Calculated properties

orthorhombic Sn₂SbS₂Br₃ in Cmc2₁, no. 36 by rev-vdW-DF2 → V/N 29.4 A^3/atom
orthorhombic Cd₂SnSe₂Te in Imm2, no. 44 by PBEsol → V/N 25.1 A^3/atom
Ba4BiSb in I4mm, -2.4% biaxial strain in the (001) plane by PET-MAD-S 1.6 (machine-learned potential) → V/N 42.1 A^3/atom
trigonal Zn₃S₂Se in P3m1, no. 156, (0001) plane strained biaxially by +1.5% by r2SCAN → V/N 21.0 A^3/atom